Calculated properties

1. SbTe2F6 in P-1: G₀W₀@r²SCAN (with r²SCAN's spin-orbit coupling added) calculated least direct gap by G0W0 with spin-orbit coupling 3.28 eV, calculated excess of the least direct gap over the band gap by G0W0 with spin-orbit coupling 0.00 eV
2. Sn3Ge8VTe12 in Cm, monoclinic: r²SCAN+rVV10 energy of formation -0.11 eV/atom
3. Ti6GaC in R-3, interstitial B: DFT-r2SCAN binding energy of one added B atom 0.32 eV, volume that one added B atom takes up 7.8 Å³, change of the cell's net moment with one B atom added -1.16 μB
4. Y2CdIn in Fm-3m: DFT-r2SCAN net moment 0.00 μB/atom
5. FeCo6Ga3 in P21/m, (010) surface: DFT-r2SCAN work function 4.73 eV
6. BaSnGeO5 in C2/c, monoclinic: DFT-r2SCAN volume 14.4 Å³/atom
7. Ga16MoTe7Se32 in I4/m, tetragonal: HSEsol energy of formation -0.50 eV/atom
8. Ca3RuO6 in P21/c, monoclinic, neutral O vacancy (VO): DFT-r2SCAN change of the net moment by a vacancy 2 μB
9. Sr3In3Al in Imm2: r²SCAN+rVV10 calculated band gap 0.00 eV
10. LN-type ZnSnO3: DFT-HSE06 (remark: or more) least vertical distance from the electrons' band to the next, near its edge, in HSE06 3 eV
11. La3GaO6 in Cmc21, orthorhombic, gap: HSE06: the Bethe-Salpeter equation (on r²SCAN's bands, from HSE06's gap) photon energy of the first bright exciton (counted from HSE06's gap) 5.06 eV
12. Ti2VO5 in C2/c, monoclinic: r²SCAN+U shear modulus 86 GPa, Young's modulus 223 GPa